Simulation summary

Ba2LaNbO6 [Pn-3, no. 201]
functional: DFT-r2SCAN
remark: has imaginary modes
most imaginary phonon frequency: -73 cm-1
highest phonon frequency: 776 cm-1

Pt2NiGe [I4/mcm]
functional: DFT-r2SCAN
remark: has imaginary modes
most imaginary phonon frequency: -57 cm-1
highest phonon frequency: 240 cm-1

ZnZr2F11 [C2/c]
functional: DFT-r2SCAN
remark: has imaginary modes
most imaginary phonon frequency: -28 cm-1
highest phonon frequency: 637 cm-1
highest longitudinal phonon frequency at gamma: 628 cm-1

BaAuScS3 [P21/m, no. 11]
functional: DFT-r2SCAN
remark: has imaginary modes
most imaginary phonon frequency: -28 cm-1

La(SeO3)2 [C2/c]
functional: DFT-r2SCAN
remark: has imaginary modes
most imaginary phonon frequency: -172 cm-1

La2IrO5 [I4/m, no. 87]
functional: DFT-r2SCAN
remark: has imaginary modes
most imaginary phonon frequency: -15 cm-1

MnSiO3 (manganese metasilicate) [C2/c, no. 15]
functional: r2SCAN+U
remark: has imaginary modes
most imaginary phonon frequency: -38 cm-1
highest phonon frequency: 1097 cm-1
highest longitudinal phonon frequency at gamma: 1097 cm-1

pyrochlore Y2V2O7
functional: r2SCAN+U
remark: has imaginary modes
most imaginary phonon frequency: -190 cm-1
highest phonon frequency: 764 cm-1